First-principles data

- β-Si₃N₄(0001) (OH: 6.0 nm⁻², NH: 6.0 nm⁻²), etch step (*N)2(*NH)Si(OH) + HF(g) + HF(g) → (*N)(*NH)SiF(OH) + *NH + HF(g) (HF breaking the Si-N back bond (to *N), with a second HF as the proton's relay), 1.50 nm² slab model: rev-vdW-DF2//r2SCAN+rVV10 (remark: r2SCAN+rVV10 missed its lab check on barriers; a higher saddle may lie on the way; the saddle may be that of another motion; the surface is metastable, as it has a lower form) activation barrier (from the adsorbed state) 1.19 eV, transition-state energy (relative to the separated reactants) 0.08 eV, reverse barrier (from the adsorbed products) 0.55 eV